Calculated properties

intermetallic TaRu3 (space group P6_3/mmc, hexagonal) by PBEsol -> D(E) averaged from about 0.4 eV below to about 0.4 eV above EF 1.161 states/eV per atom
LuScMn2Fe2C4 (space group C2, monoclinic) by PBEsol -> D(E) averaged from about 0.4 eV below to about 0.4 eV above EF 0.560 states/eV per atom, ΔE_mix vs. F222 LuScMn4C4 and F222 LuScFe4C4 -12.08 meV/atom